DFT results

interstitial H near the SiO2/Si0.75Ge0.25(001) interface, with the Si0.75Ge0.25 strained to Si, depth 6.8 Å in Si0.75Ge0.25 from interface 2, 1 Ge + 1 Si neighbours for q = +1, 1 Si for q = -1 by TASK (remark: one site in one model; shallow levels aren't counted; its depth differs with its charge) => stable charge with the Fermi level at the VBM of Si0.75Ge0.25 1 e, stable charge with the Fermi level at the CBM of Si0.75Ge0.25 -1 e
interstitial H near the interface of pseudomorphic Si0.75Ge0.25 on Si(001), 6.8 Å into the Si from interface 1, bonded to 2 Si at charge +1, bonded to 1 Si at charge -1 by r2SCAN (remark: one site in one model; shallow levels aren't counted) => stable charge with the Fermi level at the VBM of Si0.75Ge0.25 1 e, stable charge with the Fermi level at the CBM of Si0.75Ge0.25 -1 e